Within DFT-LDA, zincblende SnGe is found to have a mean atomic volume of 27 Å³/atom.
Within GGA-PBEsol, monoclinic Pd2TeSe3 (P21, no. 4) (under uniaxial strain of +1% in the [001] direction) is found to have a mean atomic volume of 20 Å³/atom.
InAl2P3 (Pmm2) was studied in r²SCAN, where its mean atomic volume equals 22 Å³/atom.
monoclinic Y6ScInN8 (C2/m, no. 12) ((001) plane strained biaxially by +2%) was studied in PET-OMat-S (machine-learned potential), where its mean atomic volume equals 15 Å³/atom.